Calculated properties

## BeZnSn2As4 (I-4), substitutional antimony impurity at the tin site (SbSn), Wyck. 2d, x/a = 0, y/b = 0.5, z/c = 0.75
hybrid DFT (HSE06) results
(+/0) charge transition level above the VBM: 1.02 eV
(+/0) charge transition level below the CBM: 0.13 eV

## BaCaPtSi3 (Fmmm)
DFT (r2SCAN) results
electric field gradient Vzz at Pt: 44.7 ×10²¹ V/m²
EFG asymmetry (Pt): 0.00

## Ba2LaInS5 (Cmc2_1)
r2SCAN+rVV10 results
one-dimensional rms displacement of Ba atoms at 0 K: 0.040 Å
one-dimensional rms displacement of La atoms at 0 K: 0.037 Å
one-dimensional rms displacement of In atoms at 0 K: 0.045 Å
one-dimensional rms displacement of S atoms at 0 K: 0.055 Å

## Ba2Mg3GaGe4 (P-4m2)
DFT (r2SCAN) results
elastic tensor component C66: 23.5 GPa

## ε-indium monoselenide, hole-type charge carriers
r2SCAN+SOC results
remark: The undoped crystal's own electrons and holes change the coefficient by 10 μV/K or more up to 10¹⁸ per cm³ at 900 K, and the second set's often at heavier doping and lower temperature too. Those values hang on the gap, and on giving electrons and holes the same relaxation time. r2SCAN usually makes a gap too narrow. HSE06 gives these bands a gap of 1.13 eV
thermopower at 900 K for a doping level of 1e+21 cm⁻³: 56 μV/K

## Co3Ga (Immm)
r2SCAN+SOC results
magnetocrystalline anisotropy constant: 0.78 MJ/m³
magnetocrystalline anisotropy energy: 0.074 meV per magnetic atom
anisotropy field: 1.5 T
hardness parameter κ: 0.76
upper limit of the energy product: 337 kJ/m³

## TaW (C2/m)
DFT (r2SCAN) results
lowest-energy plasmon: 22.76 eV

## Ti5Ga2Sn (I4/mcm)
DFT (r2SCAN) results
mean-field ordering temperature: 336 K
asymptotic Curie temperature: 336 K

## magnesium phosphide (Ia-3), at 300 kelvin
DFT (r2SCAN) results
wavenumber below which modes carry 50% of the heat in a polycrystal with 100 nm grains: 75 cm⁻¹
wavenumber below which modes carry 90% of the heat in a polycrystal with 100 nm grains: 175 cm⁻¹

## indium monosulfide (P-6m2)
r2SCAN+SOC results
intrinsic a-axis thermopower at 600 K: -894 μV/K
Seebeck coefficient Sc of the undoped material at 600 K: 33 μV/K
Seebeck coefficient Sc of the undoped material at 900 K: 33 μV/K

## Co2Ni3Rh2 (C2/m)
r2SCAN+SOC results
Co orbital moment for magnetization along [0.42 0 1]: 0.091 μB
Rh orbital moment for magnetization along [0.42 0 1]: 0.050 μB
m_orb(Rh) for M ∥ b: 0.051 μB

## potassium triiodomercurate (Pna2_1)
r2SCAN+rVV10 results
unsigned quadrupole coupling constant (QCC) of Hg: 373 MHz
highest nuclear quadrupole resonance frequency of mercury: 187 MHz